Simulation summary

[harmonic transition-state theory on RPBE//rev-vdW-DF2] the reaction CHCCHCHCCH2C* + O* → CCH2CCHCHCC* + OH* on Ir(100): common logarithm of the rate constant of the forward reaction in s⁻¹ per site, at 200 °C and unit coverages = -0.8, common logarithm of the rate constant of the forward reaction in s⁻¹ per site, at 300 °C and unit coverages = 1.7, common logarithm of the rate constant of the forward reaction in s⁻¹ per site, at 400 °C and unit coverages = 3.4, base-10 logarithm of the per-site reverse rate constant in s⁻¹ at 300 °C and unit coverages = 3.9
[harmonic transition-state theory on rev-vdW-DF2] the reaction O2* → 2 O* on Ru(0001) precovered with 1.3 hfac per nm², 1.59 nm² cell, hfac: hexafluoroacetylacetonate (remark: this method missed its lab check on clean surfaces' barriers; an adsorbed state may be short-lived; it may split as it lands; no saddle was found on the path): log10 of the rate constant of the forward reaction in s⁻¹ at 200 °C = 12.9, log10 of the rate constant of the forward reaction in s⁻¹ at 300 °C = 13.0, log10 of the rate constant of the forward reaction in s⁻¹ at 400 °C = 13.1
[harmonic transition-state theory on optB88-vdW//rev-vdW-DF2] reaction MoCp(CO)2(NO)* + O* → MoCp(CO)(NO)* + CO2* on Mo(321) precovered with 10.8 O per nm², simulation cell of 1.67 nm² in the surface plane (remark: the same calculation in rev-vdW-DF2 missed its lab check on clean surfaces' barriers; the barrier may be too high, as the path starts above the reactants' lowest state; the layer rearranges into a higher form than its reference, and a lower one may exist; may be too fast, as any rise to the separated fragments isn't counted): common logarithm of the rate constant of the forward reaction in s⁻¹ per site, at 200 °C and unit coverages = -18.6, common logarithm of the rate constant of the forward reaction in s⁻¹ per site, at 300 °C and unit coverages = -13.1, common logarithm of the rate constant of the forward reaction in s⁻¹ per site, at 400 °C and unit coverages = -9.2
[harmonic transition-state theory on rev-vdW-DF2] the reaction RhO(chd)* → Rh(chd)* + O* on Rh(211), chd: 1,3-cyclohexadiene (remark: this method missed its lab check on barriers; an adsorbate's ring lies on the surface, and has nearly left its metal): log10 of the rate constant of the forward reaction in s⁻¹ at 200 °C = 11.4, log10 of the rate constant of the forward reaction in s⁻¹ at 300 °C = 11.6, log10 of the rate constant of the forward reaction in s⁻¹ at 400 °C = 11.7